Task: estimate the PBEsol+D3(BJ) result for LiZn2GaSe4 [I-42m].
Answer: cell volume per atom 21.9 A^3/atom

Task: estimate the HISS result for ordered Cd0.2Zn0.8S0.8Se0.2 [R3m, no. 160].
Answer: calculated Eg (direct) 2.227 eV

Task: estimate the HSE06 result for Co4MnFe3 [Im-3m].
Answer: DOS near EF (about ±0.4 eV) 0.164 states/eV per atom, DOS spin polarization near EF 17.19 %, Voigt–Reuss–Hill shear modulus 122.7 GPa, Young's modulus (Voigt–Reuss–Hill average) 292.8 GPa, maximum zone-centre vibrational frequency of the computational cell 320.0 cm⁻¹ and maximum spin magnetic moment on a single atom 3.653 μB

Task: estimate the HSE06 result for HfZrMn4 [F-43m].
Answer: net spin moment 1.82 μB per atom

Q: What does PBEsol give for Ti7Cr [Cmmm]?
A: The ΔHf is 0.03 eV per atom.

Q: What does HSE06 give for RaCaSe2 [R-3m, no. 166] (fixed RaPbSe2 cell) (remark: without LO-TO splitting)?
A: The ω_max(Γ) is 184 cm⁻¹.

Q: What does PBEsol give for BaB2GeO6 [R-3]?
A: The static k value is 10.5.

Q: What does PBEsol give for Ra2LaBiO6 [C2/m, no. 12]?
A: The cell volume per atom is 17.3 A^3/atom.

Task: estimate the PBEsol result for CoCuSn4 [P4/mmm, no. 123].
Answer: cell volume per atom 20.3 A^3/atom

Task: estimate the r2SCAN+D3(BJ)-ATM result for RbScTe2 [R-3m, no. 166].
Answer: cell volume per atom 33.7 A^3/atom

Q: What does M06-SX give for IrPdO4 [Cmmm, no. 65] ((001) plane strained biaxially by +2.25%)?
A: The maximum spin magnetic moment on a single atom is 0.758 μB.

Task: estimate the r2SCAN+SOC result for MoRuIrO6 [P3m1].
Answer: DOS near EF (about ±0.2 eV) 0.266 states/eV per atom, maximum spin magnetic moment on a single atom 1.736 μB and magnitude of the largest atomic orbital magnetic moment 0.059 μB

Q: What does PET-MAD-S 1.6+D3(BJ) (machine-learned potential) give for ordered Mg0.5Zn0.5PbBr4 [C2/m, no. 12] (uniaxial strain ∥ [010]: -4.5%)?
A: The frequency of the lowest Γ-point optical mode (negative values denote imaginary frequencies) is 28.92 cm⁻¹.

Q: What does PET-OMAD-S (machine-learned potential) give for ordered AlP0.6Sb0.4 [R3m, no. 160]?
A: The cell volume per atom is 23.6 A^3/atom.

Q: What does MS1 give for Fe2P-type palladium silicide?
A: The ΔHf is -0.71 eV per atom.
In the lab, it shows a formation enthalpy of -240.2 kJ/mol.

Task: estimate the r2SCAN+D3(BJ)-ATM result for ZnCd2C3N6 [C2/m, no. 12].
Answer: ΔHf -0.08 eV per atom

Task: estimate the PBEsol result for ordered Ga1.5Al0.5Se0.5Te2.5 [Cm, no. 8].
Answer: ΔHf -0.33 eV per atom

Q: What does HSE06 give for CaLiYIn [F-43m, no. 216]?
A: The B0 is 40 GPa.

Q: What does r²SCAN give for Li4ZnN2 [R-3m]?
A: The electron band mass is 0.62 m_e.

Q: What does r²SCAN give for Hf2Ta3VC6 [P-3m1, no. 164]?
A: The DOS near EF (about ±0.4 eV) is 0.308 states/eV per atom.

Q: What does LDA give for ordered Li2S0.5Se0.5 [P4/mmm, no. 123]?
A: The frequency of the lowest Γ-point optical mode (negative values denote imaginary frequencies) is 155.8 cm⁻¹.

Q: What does PBEsol give for Cs3TeO4H [P-43m, no. 215] (remark: without LO-TO splitting)?
A: The ω_max(Γ) is 753 cm⁻¹.

Task: estimate the HISS result for Cs2TiF4Cl2 [C2/m] (at 1 GPa) (remark: without LO-TO splitting).
Answer: ω_max(Γ) 606 cm⁻¹

Task: estimate the r²SCAN result for ordered In0.2Al0.8P [R3m, no. 160].
Answer: cell volume per atom 21.5 A^3/atom

Q: What does PBEsol+D3(BJ) give for CSe2 [Cmce] (at 3 GPa)?
A: The calculated Eg (direct) is 1.174 eV.

Q: What does PBEsol give for SnSi2Ge3 [Imm2]?
A: The transverse acoustic velocity vT in polycrystalline form is 3.180 km s⁻¹ and the ΘD (elastic) is 366.5 K.

Q: What does PBEsol give for Al2B3As3Sb2 [Imm2, no. 44] (at a pressure of 16 GPa)?
A: The unit-cell edge length a is 3.350 Å, the lattice parameter b is 3.605 Å, the lattice parameter c is 27.06 Å, the crystal density is 5.635 g/cm³ and the avg. NN distance rNN is 2.111 Å.

Task: estimate the PBEsol+U result for Al2VAsO8 [F-43m, no. 216].
Answer: electron band mass 0.41 m_e

Q: What does PBEsol give for Sn2GeSe3 [P3m1, no. 156] ((11-20) plane strained biaxially by +0.8%) (remark: without LO-TO splitting)?
A: The ω_max(Γ) is 171 cm⁻¹.

Task: estimate the r²SCAN result for ordered AlAs0.75Sb0.25 [Pmm2, no. 25] ((001)-plane biaxial strain: +1%, cell clamped out of plane).
Answer: avg. NN distance rNN 2.503 Å, shortest center-to-vertex distance in the Al coordination polyhedron 2.466 Å and distance from aluminum to the furthest atom in its first coordination sphere 2.658 Å

Q: What does r2SCAN+rVV10 give for ScZn2SbSO5 [P1]?
A: The ΔHf is -1.96 eV per atom.

Task: estimate the LDA result for MnCo2Sn3 [Cmmm, no. 65] ((100) plane strained biaxially by +1%).
Answer: net spin moment 0.55 μB per atom